a regular As-As bond with added NH near the interface of Al2O3 on As-terminated In0.5Ga0.5As(001), 1.2 Å into the In0.5Ga0.5As from interface 1, the upper As-terminated (001) face of In0.5Ga0.5As against Al2O3 / HISS (remark: one site in one model; shallow levels aren't counted; a lower structure may be missing; includes a wider rearrangement of the stack) / thermodynamically stable charge state for EF at the In₀.₅Ga₀.₅As valence band maximum: 1 e / stable charge state at the CBM of In₀.₅Ga₀.₅As: 0.00 e